Compound & Case & Functional & Remark & Isotropic ³¹P hyperfine coupling a [MHz] & Axial ³¹P hyperfine coupling b (A∥ = a + 2b) [MHz] \\
\hline
3C-gallium phosphide & Cu_Ga center, charge 0, spin 1, about C3v symmetry, nucleus: P with 1 Cu at 2.31 Å and 3 Ga at 2.34 to 2.37 Å, 2.31 Å from the atom with the most spin, mean of 3 alike & r2SCAN on HSE06 geometries & sensitive to the k-mesh; the isotropic part lacks core polarization & 93.6 & 33.6 \\